Simulation summary

formula	symmetry	theory	formation energy [eV per atom]
PdAu$_{7}$	No. 225	r²SCAN	0.0
Cu$_{3}$NbTe$_{3}$Se	No. 160	r2SCAN+rVV10	-0.4
Tl$_{3}$CuZn$_{2}$F$_{9}$	No. 12	r2SCAN+U	-2.2
AgNbF$_{6}$	No. 132	r²SCAN	-2.9
La$_{2}$MgCoZn	No. 123	r²SCAN	-0.1
Cu$_{2}$(NO$_{3}$)$_{4}$·5H$_{2}$O	No. 15	r2SCAN+U+rVV10	-0.8
RbKRhF$_{6}$	No. 156	r²SCAN	-2.5
Ba$_{2}$CaPd$_{2}$	No. 71	r²SCAN	-0.5